First-principles data

- LuSF [R-3m], shear strain of +1.12% between the [0001] and [11-20] directions: r2SCAN lowest q = 0 optical phonon frequency ν_opt (minus sign if imaginary) 44.99 cm-1, orientationally averaged electronic relative permittivity εr,∞ 4.599, direction-averaged n(0) 2.144